Computed values

(2×1) Si(001) with H termination everywhere else, band of the Ge-Cl stretch of Cl bonded to Ge (one mode per cell) at the reacting site after the step SiH2Cl2(g) → SiH2Cl* + Cl* (at neighbouring atoms of two dimers in one row (bare Ge and bare Ge)), 2.4 nm² per periodic cell by rev-vdW-DF2 (remark: the product may have lower forms) → average length of the stretching bonds 2.209 Å
amorphous SiO2 with 4.1 OH per nm², band of the Si-O stretch of O bonded to Hf and Si (mixed with the motion of the slab's own bonds; one mode per cell) at the reacting site before the step O-H* + O-HfCl3* → (O)2HfCl2* + HCl (earlier: HfCl4 binds at O-H and loses Cl as HCl), 1.5 nm² cell by DFT-PBEsol (remark: one small patch, and a learned potential made the glass) → average length of the stretching bonds 1.599 Å